Calculated properties

crystal; space group; system; functional; lattice constant a [Å]; lattice constant c [Å]; mean distance from the doped site to its 12 nearest neighbours [Å]; change in volume per atom [%]
TiIrPt2; P4/mmm; Ag at the Pt position (Ag_Pt), 1 of 16 replaced; r2SCAN; 3.863; 3.964; 2.778; 0.390